compound & space group & functional & volume per atom [Å^3/atom] \\
\hline
MgNi₅Te₆ & P-31m, no. 162 & MACE-MPA-0 (machine-learned potential) & 19.9 \\
Mg₂Ru₂P & P4/mbm, no. 127 & PBEsol & 15.5 \\